Eu3Bi2 (P-3m1) by HSE12s → net magnetization 4.20 μB per atom
Al2 Ga1 N2 P1 (P3m1), uniaxially strained by -2.25% along [11-20], zero transverse strain by r2SCAN-L → near-Fermi-level density of states (DOS, window half-width ≈ 0.2 eV) 0.072 states/eV per atom
Cs2NaAlF6 (Fm-3m) by evGW@r2SCAN → theoretical E_gap 12.15 eV
ScZrRuCo (P4mm) by PET-OMat-S (machine-learned potential) → cell volume per atom 16.5 Å^3/atom
O6 Sb1 Sc1 Sr2 (I4/m), ε_biax = +0.8% in the (110) plane by DFT (PBEsol) → total (electronic + ionic) dielectric constant 23.5 [measured: unstrained O6 Sb1 Sc1 Sr2 (tetragonal): static permittivity 12.5 (at 1 MHz)]
Al1 Ir2 Mo1 (P4/mmm), in the unit cell of MoNi2Al by DFT (PBEsol) → near-Fermi-level density of states (DOS, window half-width ≈ 0.2 eV) 0.324 states/eV per atom, average v_F 6.619 10⁵ m/s
As1 Li1 Pd5 (P4/mmm) by PET-OMat-S (machine-learned potential) → minimum optical phonon frequency ω_min at the Γ point (imaginary modes negative) 77.49 cm^-1
B4 Ti1 Y1 (P6/mmm) by HSE12 → minimum optical phonon frequency ω_min at the Γ point (imaginary modes negative) 230.5 cm^-1
Co1 Pd8 (I4/mmm) by DFT (r2SCAN) → B_0 180 GPa
HfCuIn (P63mc) by optB88-vdW → theoretical E_gap 0.00 eV
L12 Pt3In (Pm-3m), +0.8% biaxial strain in the (111) plane by DFT (r2SCAN) → minimum optical phonon frequency ω_min at the Γ point (imaginary modes negative) 94.52 cm^-1
Ni3In (Pm-3m) by DFT (PBEsol) → net magnetization 0.17 μB per atom
La1 Pt4 Zn1 (P-6m2) by PET-MAD-S 1.6 (machine-learned potential) → cell volume per atom 18.5 Å^3/atom
Co1 Fe2 (P-3m1), ε_biax = -1.5% in the (0001) plane by DFT (r2SCAN) (remark: without LO-TO splitting) → top zone-centre optical mode 313 cm^-1
C4 Hf3 Ti1 (Pmmm) by DFT (r2SCAN) → cell volume per atom 11.9 Å^3/atom
Cd1 Cu1 Mg1 (P4/nmm), in the unit cell of MgAgCu by rVV10 → near-Fermi-level density of states (DOS, window half-width ≈ 0.2 eV) 0.226 states/eV per atom
Cd5 S1 Te4 (Imm2) by DFT (r2SCAN) → enthalpy of formation -0.60 eV per atom
Cr1 Zr4 (R-3m) by DFT (r2SCAN) → mean nearest-neighbour distance 2.684 Å, cell length a 4.934 Å, c-axis length 14.64 Å, Zr-site bond distance averaged over the first neighbor shell 3.129 Å
aluminum niobate (F-43m) by DFT (PBEsol) (remark: doubtful) → directionally averaged hole effective mass (harmonic mean) 2.308 m₀
Bi1 La1 O6 Pt1 (P312) by DFT (PBEsol) → VRH shear modulus G 47.72 GPa, Young's modulus (Voigt–Reuss–Hill average) 127.8 GPa, elastic tensor component C11 224.0 GPa, elastic tensor component C12 123.6 GPa, elastic tensor component C13 101.8 GPa
Cs4KF5 (I4) by optB88-vdW → CBM effective mass 0.43 m₀
Mo2WSe6 (Cm), at 1.5 GPa by HSE06+D3 → minimum optical phonon frequency ω_min at the Γ point (imaginary modes negative) 120.3 cm^-1
Ag2 Hf1 (P4/nmm) by DFT (r2SCAN) → elastic tensor component C44 62.72 GPa, Poisson's ratio ν_H in the Hill approximation 0.339, longitudinal wave speed c_L in a polycrystal 3.764 km s⁻¹, shear sound speed (polycrystalline) 1.857 km s⁻¹, Debye temperature Θ_D from the average sound velocity 233.1 K
indium vanadate (F-43m), in the unit cell of InTaO4 by SevenNet-0 (machine-learned potential) → minimum optical phonon frequency ω_min at the Γ point (imaginary modes negative) 118.9 cm^-1